Computed values

Formula; Space group; Case; Method; Result
Ba2Pt4InSn; P-3m1; -; r²SCAN; volume 25.9 Å³/atom
WRh3Al2; P4/mmm; (101) surface, 11.0 Å film; PET-OMat-S (machine-learned potential); surface energy 2.31 J/m2
NbZrTe₄; C2/m, no. 12; two-dimensional (2D) nanosheet, 1-layer slab; r2SCAN+D3(BJ); formation energy -0.64 eV/atom
NbCu2; P6/mmm; -; r2SCAN+SOC; formation energy -0.02 eV/atom